DFT results

intermetallic Ag<sub>4</sub>Cd<sub>5</sub>Al (space group P4/mmm) / DFT-r2SCAN (remark: doubtful) / DOS near E<sub>F</sub> (about ±0.2 eV) 0.288 states/eV per atom
B2 NiMn (space group Pm-3m) / DFT-r2SCAN / DOS near E<sub>F</sub> (about ±0.2 eV) 0.524 states/eV per atom / avg. Fermi velocity v<sub>F</sub> 4.193 10⁵ m/s / spin polarisation in the vicinity of the Fermi level -39.04 % / highest spin moment of any atom 3.885 Bohr magnetons / orbital magnetic moment μ<sub>L</sub> of the most magnetic species 0.002 Bohr magnetons
MnP-type IrSi (space group Pnma) / WC / DOS near E<sub>F</sub> (about ±0.2 eV) 0.445 states/eV per atom
intermetallic Fe<sub>2</sub>NiPt (space group P4/mmm) / DFT-r2SCAN / DOS near E<sub>F</sub> (about ±0.2 eV) 0.610 states/eV per atom / avg. Fermi velocity v<sub>F</sub> 4.908 10⁵ m/s / spin polarisation in the vicinity of the Fermi level -55.74 % / Voigt–Reuss–Hill shear modulus 81.81 GPa / Young's modulus (Voigt–Reuss–Hill average) 215.7 GPa / C<sub>11</sub> 246.0 GPa
intermetallic Co<sub>2</sub>Ni<sub>2</sub>Cu<sub>3</sub> (space group Imm2) / DFT-r2SCAN / DOS near E<sub>F</sub> (about ±0.2 eV) 0.757 states/eV per atom / spin polarisation in the vicinity of the Fermi level -60.27 % / highest spin moment of any atom 1.925 Bohr magnetons
Fe2Pt3Pd2 (space group C2/m) / optPBE-vdW / DOS near E<sub>F</sub> (about ±0.2 eV) 1.023 states/eV per atom / spin polarisation in the vicinity of the Fermi level -28.53 % / highest spin moment of any atom 2.950 Bohr magnetons
tetragonal BaSrMnZn2As2O2 (space group No. 107), +1% (001) biaxial strain, out-of-plane dimension fixed / DFT-PBEsol / DOS near E<sub>F</sub> (about ±0.2 eV) 0.341 states/eV per atom / spin polarisation in the vicinity of the Fermi level -73.00 % / highest spin moment of any atom 4.033 Bohr magnetons / energy relative to the unstrained structure 1.860 meV/atom / direction-averaged in-plane stress σ<sub>ip</sub> (positive for tension) 1.663 GPa
Mn<sub>2</sub>OsSi (manganese osmium silicide) (space group F-43m) / OFR2 / DOS near E<sub>F</sub> (about ±0.2 eV) 0.310 states/eV per atom / avg. Fermi velocity v<sub>F</sub> 2.329 10⁵ m/s / spin polarisation in the vicinity of the Fermi level 84.65 % / highest spin moment of any atom 2.466 Bohr magnetons
intermetallic IrPb (space group P6<sub>3</sub>/mmc) / DFT (LDA) / DOS near E<sub>F</sub> (about ±0.2 eV) 0.514 states/eV per atom / avg. Fermi velocity v<sub>F</sub> 5.835 10⁵ m/s
InGa<sub>4</sub>P<sub>2</sub>N<sub>2</sub>Sb (space group Cm) / BLYP / DOS near E<sub>F</sub> (about ±0.2 eV) 0.115 states/eV per atom
Hf<sub>2</sub>ZrCrN<sub>4</sub> (hafnium zirconium chromium nitride) (space group Pmmm) / DFT-HSE06 / DOS near E<sub>F</sub> (about ±0.2 eV) 0.228 states/eV per atom / spin polarisation in the vicinity of the Fermi level -4.01 % / Voigt–Reuss–Hill shear modulus 172.7 GPa / Young's modulus (Voigt–Reuss–Hill average) 421.3 GPa / highest spin moment of any atom 2.931 Bohr magnetons / Poisson's ratio ν<sub>H</sub> in the Hill approximation 0.219
Lu<sub>3</sub>CAs (space group Cmcm), lattice parameters set to Sc<sub>3</sub>CAs values / DFT-HSE06 / DOS near E<sub>F</sub> (about ±0.2 eV) 0.428 states/eV per atom
Pb<sub>3</sub>Zn<sub>2</sub>Te<sub>5</sub> (lead zinc telluride) (space group R-3m), lattice parameters set to Pb<sub>3</sub>Cd<sub>2</sub>Te<sub>5</sub> values / DFT (LDA) / DOS near E<sub>F</sub> (about ±0.2 eV) 0.064 states/eV per atom
NbO2 (space group I41/amd) / DFT (LDA) / DOS near E<sub>F</sub> (about ±0.2 eV) 0.248 states/eV per atom / total-energy difference E − E_I41/a 25.37 meV/atom
intermetallic Ca<sub>4</sub>Ni<sub>4</sub>Al (space group C2/m), (010) plane strained biaxially by -0.75% / HISS / DOS near E<sub>F</sub> (about ±0.2 eV) 0.351 states/eV per atom / energy relative to the unstrained structure 0.819 meV/atom / direction-averaged in-plane stress σ<sub>ip</sub> (positive for tension) -0.812 GPa
V3B4 (space group Immm), -1.5% uniaxial strain along [001] / optB88-vdW / DOS near E<sub>F</sub> (about ±0.2 eV) 0.419 states/eV per atom
intermetallic Rh<sub>2</sub>RuAl<sub>4</sub> (space group R3m) / HISS (remark: doubtful: the average over energy may be far from the value at the Fermi level itself, and can even change the other way) / DOS near E<sub>F</sub> (about ±0.2 eV) 0.399 states/eV per atom
La<sub>2</sub>NiCd<sub>4</sub>Ge<sub>2</sub> (lanthanum nickel cadmium germanide) (space group I4/mmm), lattice parameters set to La<sub>2</sub>NiAl<sub>4</sub>Ge<sub>2</sub> values / DFT-r2SCAN / DOS near E<sub>F</sub> (about ±0.2 eV) 0.414 states/eV per atom
Sc<sub>2</sub>Ni<sub>4</sub>AlSi<sub>3</sub> (scandium nickel aluminum silicide) (space group P-4m2), lattice parameters set to Y<sub>2</sub>Ni<sub>4</sub>AlSi<sub>3</sub> values / DFT-PBEsol / DOS near E<sub>F</sub> (about ±0.2 eV) 0.577 states/eV per atom
Mo (space group Im-3m), +2.4% uniaxial strain along [001] / WC / DOS near E<sub>F</sub> (about ±0.2 eV) 0.640 states/eV per atom / avg. Fermi velocity v<sub>F</sub> 7.721 10⁵ m/s
intermetallic VCrIr<sub>6</sub> (space group P4/mmm) / DFT (LDA) / DOS near E<sub>F</sub> (about ±0.2 eV) 0.765 states/eV per atom / spin polarisation in the vicinity of the Fermi level 37.73 % / highest spin moment of any atom 1.604 Bohr magnetons
In<sub>2</sub>Ga<sub>3</sub>As<sub>2</sub>Bi<sub>3</sub> (space group Imm2), +1.5% biaxial (001) strain at constant perpendicular cell length / DFT-PBEsol / DOS near E<sub>F</sub> (about ±0.2 eV) 0.122 states/eV per atom / energy relative to the unstrained structure 3.974 meV/atom / direction-averaged in-plane stress σ<sub>ip</sub> (positive for tension) 1.439 GPa
intermetallic Rh<sub>7</sub>Cd (space group Fm-3m), lattice parameters set to Rh<sub>7</sub>In values / DFT-HSE06 (remark: doubtful: the k-mesh, or the interpolation on it, may be too coarse) / DOS near E<sub>F</sub> (about ±0.2 eV) 0.695 states/eV per atom
O3-LiNiO<sub>2</sub> / DFT-PBEsol / DOS near E<sub>F</sub> (about ±0.2 eV) 0.591 states/eV per atom / avg. Fermi velocity v<sub>F</sub> 1.649 10⁵ m/s / spin polarisation in the vicinity of the Fermi level 99.89 % / highest spin moment of any atom 0.736 Bohr magnetons